Simulation summary

Compound & Case & Theory & Remark & ΔΦBn (doped − undoped) [eV] \\
\hline
Se occupying the Si site at the junction of C49 TiSi2(131) with Si(111) & incorporated dose: 1.3x10^14 at/cm2 & HSE06 & a nearly equal site gives another shift; an idealized interface; the same calculation in r2SCAN failed its lab check & -0.47 \\
interfacial boron impurity on germanium lattice sites, NiGe(101) on Ge(111) & incorporated dose: 0.9x10^14 at/cm2 & r2SCAN & the Fermi level reaches a band edge; an idealized interface; this method failed its lab check & 0.14 \\